Computed values

optB88-vdW//rev-vdW-DF2 run on Ru(0001) with adsorbed CI (remark: the same calculation in rev-vdW-DF2 missed its lab check) finished: formation energy (against CH4(g), HI(g) and H2(g)) = 0.43 eV
RPBE//rev-vdW-DF2 run on Rh(111) with adsorbed CHCHCHCHC (remark: the same calculation in rev-vdW-DF2 missed its lab check) finished: formation energy (against CH4(g) and H2(g)) = 6.16 eV
HISS run on defect of charge +2 consisting of holes self-trapped as a peroxide in a loosely packed amorphous InGaZnO4 network of density 4.75 g/cm³, within a few angstroms of one oxygen site at the valence band top, originally bonded to zinc at 1.85 and 1.91 Å and indium at 2.08 Å, Fermi level at the conduction band bottom, relative to the film without the defect (remark: a learned potential made the glass; not checked against measurements, and a related check on crystals missed; one site in one model; includes a lasting rearrangement of the glass) finished: formation energy (charge +2) = 4.95 eV
rev-vdW-DF2 run on CH3CH2CH2 adsorbed on Mo/N-terminated β-Mo2N(001) (remark: this method missed its lab check) finished: formation energy (against CH4(g) and H2(g)) = 1.29 eV